Formula, Symmetry, Case, Functional, Result
Sn2ZnCoO6, "R3, No. 146", -, r2SCAN meta-GGA, maximum local spin moment 2.633 μ_B
AgNi2AlO4, I-42m, +2.4% biaxial strain in the (110) plane, BEEF-vdW, maximum local spin moment 1.522 μ_B; E_strain 5.911 meV/atom; average in-plane stress (tensile positive) 3.430 GPa